Crystal, Symmetry, Functional, Result
Cs2LiNbSe4, Fddd, r²SCAN+rVV10, crystallographic density D_x 4.10 g/cm³; energy above the convex hull of competing phases -11 meV/atom; cohesive energy E_c 3.94 eV atom⁻¹
Pt₂ZnGa₂, "P-3m1, No. 164", r²SCAN+rVV10, V/N 16.0 Å3/atom